When the etch step (*Si)2(*SiF)SnF + HF(g) → (*Si)(*SiF)SnF2 + *SiH (HF breaking the Sn-Si back bond; Sn in place of the reacting Si atom) on Si(100)-(2×1), with one F on each dimer atom (1.18 nm² cell) is calculated with r²SCAN+rVV10 (remark: its k-points omit Γ, so the gap may be too wide), the theoretical electronic gap of the starting thin slab model, counting surface states is 1.40 eV, the theoretical thin-slab bandgap (transition state, surface states included) is 1.32 eV and the theoretical gap between the highest occupied and lowest unoccupied levels of the thin slab with adsorbed products, including surface states is 1.51 eV.

When the etch step (*Si)SiF3 + HF(g) → *SiH + SiF4(g) (HF breaking the last Si-Si back bond; once the site has reacted with 2 F2) on (100)-oriented Si₀.₅Ge₀.₅ with a 2×1 surface whose dimer atoms each carry one F (Si–F = 1.56/1.58/1.59 Å and Si–Si = 2.34 Å at the reacting Si before scission of its 2.34 Å bond, 1.22 nm² supercell) is calculated with r²SCAN+rVV10 (remark: its k-points omit Γ, so the gap may be too wide; one random arrangement of the alloy), the theoretical electronic gap of the starting thin slab model, counting surface states is 1.64 eV.

We ran HSE06-D3(BJ)//r²SCAN+rVV10 on the etch step (*O)3Si(OCH3) + HF(g) → (*O)2SiF(OCH3) + *OH (HF breaking the Si-O back bond) on SiO₂(101) surface in the α-cristobalite phase with a silanol number of 4.9 OH/nm² (single silanols) (1.63 nm² surface cell) and found that its theoretical electronic gap of the starting thin slab model, counting surface states is 7.32 eV, its highest occupied orbital energy of the initial slab on the absolute vacuum scale is -8.56 eV, its E_LUMO (slab, before reaction, vs. vacuum) is -1.23 eV, its theoretical thin-slab bandgap (transition state, surface states included) is 6.98 eV and its theoretical gap between the highest occupied and lowest unoccupied levels of the thin slab with adsorbed products, including surface states is 7.65 eV.

When the etch step (*N)2(*NH)SiF + H2O(g) → (*N)(*NH)SiF(OH) + *NH (H2O breaking the Si-N back bond (to *N)) on (0001) face of beta-Si₃N₄ carrying 6.0 OH and 6.0 NH groups per square nanometer (1.50 nm² surface cell) is calculated with HSE06-D3(BJ)//r²SCAN+rVV10 (remark: one edge is a state of the slab's back; the saddle covers only a later part of the step; the saddle may be that of another motion; the surface is metastable, as it has a lower form), the theoretical thin-slab bandgap (transition state, surface states included) is 5.02 eV.

We ran HSE06-D3(BJ)//r²SCAN+rVV10 on the etch step *Mg + *OH + HF(g) → *Mg-F + H2O(g) (HF turning OH into H2O; once the site has reacted with 1 HF) on (100) face of MgO with no preadsorbed species (1.41 nm² surface cell) and found that its theoretical electronic gap of the starting thin slab model, counting surface states is 4.92 eV, its highest occupied orbital energy of the initial slab on the absolute vacuum scale is -6.66 eV, its E_LUMO (slab, before reaction, vs. vacuum) is -1.74 eV, its theoretical thin-slab band gap including surface states after the reaction step and removal of any gaseous product is 4.92 eV, its highest occupied energy level of the slab relative to vacuum after the reaction step and removal of any gaseous product is -6.53 eV and its lowest unoccupied eigenvalue of the reacted slab, referenced to the vacuum level, with no gas-phase products present is -1.61 eV.

When the etch step (*Ge)(*GeH)2GeH + H2O(g) + H2O(g) → (*Ge)(*GeH)GeH(OH) + *GeH2 + H2O(g) (H2O breaking the Ge-Ge chain bond, with a second H2O as the proton's relay) on Ge(110) with a single hydrogen atom chemisorbed on each first-layer germanium atom (1.36 nm² surface cell) is calculated with r²SCAN+rVV10 (remark: its k-points omit Γ, so the gap may be too wide), the theoretical electronic gap of the starting thin slab model, counting surface states is 2.13 eV, the theoretical thin-slab bandgap (transition state, surface states included) is 2.03 eV and the theoretical thin-slab band gap including surface states after the reaction step and removal of any gaseous product is 2.09 eV.

We ran HSE06-D3(BJ)//r²SCAN+rVV10 on the etch step *Al + *OH + HF(g) → *Al-F + H2O(g) (HF turning OH into H2O) on (101̄0) surface of AlN with one OH bonded to each outermost aluminum atom and one H to each outermost nitrogen atom (0.93 nm² surface cell) (remark: the surface is metastable, as it has a lower form) and found that its theoretical electronic gap of the starting thin slab model, counting surface states is 5.85 eV, its highest occupied orbital energy of the initial slab on the absolute vacuum scale is -7.55 eV, its E_LUMO (slab, before reaction, vs. vacuum) is -1.69 eV, its theoretical thin-slab bandgap (transition state, surface states included) is 5.86 eV, its theoretical thin-slab band gap including surface states after the reaction step and removal of any gaseous product is 5.87 eV and its highest occupied energy level of the slab relative to vacuum after the reaction step and removal of any gaseous product is -7.78 eV.

We ran HSE06-D3(BJ)//r²SCAN+rVV10 on the reaction NH2(g) + H* → NH3(g) (abstraction by a radical) at a surface Si atom on 4H-SiC(0001):H surface (0.98 nm² supercell) (remark: its k-points omit Γ, so the gap may be too wide) and found that its theoretical E_gap (thin slab, incl. surface states, before reaction) is 3.75 eV, its top of the slab's occupied states referenced to vacuum before the step is -6.55 eV, its pre-reaction slab LUMO (vs. vacuum) is -2.79 eV, its theoretical electronic gap of the thin slab model with its surface states in the TS structure is 3.34 eV, its theoretical thin-slab band gap including surface states after the reaction and removal of any gaseous product is 2.21 eV and its highest occupied level of the slab relative to the vacuum level after the reaction and removal of any gaseous product is -5.59 eV.